First-principles data

When CuPd4Mg2Sb in R-3m, #166 is calculated with r2SCAN, the unscreened Drude plasma energy is 4.97 eV, the minimum principal-axis bare plasma energy ħω_p,min is 3.68 eV, the position of the lowest plasmon resonance is 14.75 eV, the −ε′/ε″ (633 nm) is 0.53, the solar-weighted absorptance of an optically thick sample is 37 % and the T_vis of a 10 nm film is 38 %.